Calculations on monoclinic Nb2 O5 (C2/m) with r2SCAN+D3(BJ) (remark: without LO-TO splitting) yield a highest phonon wavenumber at q = 0 (without LO–TO splitting) of 975 cm^-1. In experiments on Nb2 O5 (C2/m), the highest zone-centre phonon is 995 cm⁻¹ (N, 298 K). Calculations on tetragonal Cu1 La1 Sc2 (P4mm) with LDA (remark: doubtful) yield an E$_f$ of 0.0 eV/atom. With rVV10, we obtain for rhombohedral Hf1 Pt1 Se6 Sn1 (R3) ((0001) in-plane biaxial strain of -2.4%) an average volume per atom of 25 Å³ per atom. With r²SCAN, we obtain for monoclinic Be1 Cd1 Se1 Te3 Zn2 (Pm) (2 GPa) a lowest optical-branch frequency at the BZ center (negative for an imaginary mode) of 35.01 cm^-1, a one-third of the trace of the high-frequency dielectric tensor of 7.259 and a mean long-wavelength refractive index of 2.694. With r²SCAN, we obtain for rhombohedral As1 B4 P1 Sb2 (R3m) (remark: without LO-TO splitting) a highest phonon wavenumber at q = 0 (without LO–TO splitting) of 754 cm^-1. Calculations on Ba5Te3SSe (Cm) with HSE yield a lowest optical-branch frequency at the BZ center (negative for an imaginary mode) of 45.16 cm^-1. With HSE, we obtain for BeHgS2 (I-42d) (remark: doubtful: it includes the strain energy of another functional's geometry) a structural energy difference relative to the P-4m2 form of -56.77 meV/atom. Calculations on trigonal ordered Hg$_{0.125}$Zn$_{0.875}$S (P3m1) with PET-MAD-S 1.6 (machine-learned potential) yield a lowest optical-branch frequency at the BZ center (negative for an imaginary mode) of 20.59 cm^-1, a mean phonon thermal conductivity κ$_{ph}$ at a temperature of 300 K of 4.110 W m⁻¹ K⁻¹, a lattice thermal conductivity perpendicular to the c axis at room temperature of 5.390 W m⁻¹ K⁻¹, a lattice thermal conductivity in the c direction at room temperature of 1.549 W m⁻¹ K⁻¹ and an orientation-averaged phonon thermal conductivity at room temperature for isotopically pure material of 4.338 W m⁻¹ K⁻¹. Calculations on tetragonal Ba2 K1 O1 Sb1 (P4/mmm) with mBJ yield a harmonic average of the effective mass of holes over crystal directions of 0.379 mₑ. With GW (G0W0 from r2SCAN), we obtain for monoclinic Hf2 N2 Se1 (C2/m) a computed energy gap of 1.4 eV. Calculations on cubic Ba1 In2 Mg1 (Fm-3m) with SevenNet-0 (machine-learned potential) (remark: without LO-TO splitting) yield a highest phonon wavenumber at q = 0 (without LO–TO splitting) of 110 cm^-1. Calculations on Ta2RuAl3 (R-3m) with HISS (remark: without LO-TO splitting) yield a highest phonon wavenumber at q = 0 (without LO–TO splitting) of 550 cm^-1. Calculations on tetragonal In2 Mg1 Se4 (I-42m) with HSE yield a computed energy gap of 2.0 eV. With PET-MAD-S 1.6 (machine-learned potential), we obtain for rutile SnO$_2$ (P4$_2$/mnm) (+1.5% equibiaxial strain in (100), other strain components zero) an E$_{strained}$ − E$_{unstrained}$ of 7.987 meV/atom and an average in-plane normal stress (+ tensile, − compressive) of 6.795 GPa. With r²SCAN, we obtain for trigonal Al2 In1 P3 (P3m1) an a of 3.967 Å, a c lattice constant of 9.741 Å, a ρ of 3.273 g/cm^3, a mean nearest-neighbor separation of 2.391 Å, a minimum distance from Al to its nearest neighbors of 2.351 Å and a longest Al–X distance (X = first-shell neighbor) of 2.409 Å. With r²SCAN, we obtain for HfV2C2N (P3m1) (on the lattice of HfTi2C2N) a mean nearest-neighbor separation of 2.161 Å and a mean bond length between the V site and its 6 nearest neighbours of 2.186 Å. Calculations on triclinic Au2 In2 Se3 Te1 (P1) with r²SCAN yield a ρ of 7.074 g/cm^3, a mean nearest-neighbor separation of 2.545 Å, an a of 4.437 Å, a unit-cell parameter b of 7.077 Å, a c lattice constant of 7.501 Å and an average nearest-neighbor distance around Te (CN = 3) of 2.649 Å. With HISS, we obtain for tetragonal Cd2 Hg2 Mg1 Se5 (I-4m2) (uniaxial strain ε = -1.2% along [110]) an average volume per atom of 28 Å³ per atom. With r²SCAN, we obtain for hexagonal N2 Nb4 S1 Sn1 (P-6m2) a mean density of states in a window of roughly ±0.2 eV centred on E$_F$ of 0.693 states/eV per atom. Calculations on rhombohedral Pb3 Se5 Zn2 (R3m) with r2SCAN+rVV10 yield an E$_f$ of -0.7 eV/atom. With HSE, we obtain for half-Heusler MgCuSb an E$_f$ of -0.4 eV/atom. With GGA-PBEsol, we obtain for Ga5AlP3As3 (P3m1) a harmonic average of the effective mass of holes over crystal directions of 0.170 mₑ, a Hill-averaged shear modulus G$_H$ of 46.78 GPa, a Young's modulus (Voigt–Reuss–Hill average) of 116.7 GPa, a second-order elastic constant C$_{11}$ of 147.9 GPa and a second-order elastic constant C$_{12}$ of 46.41 GPa. With PET-OMAD-S (machine-learned potential), we obtain for tetragonal Mg1 Rh1 Zr2 (P4mm) (uniaxial strain ε = +1.5% along [110]) a lowest optical-branch frequency at the BZ center (negative for an imaginary mode) of 118.5 cm^-1. Calculations on hexagonal C1 Rh1 W2 (P6$_3$/mmc) with r²SCAN yield a resistivity ρ at 300 K of 26 μΩ·cm.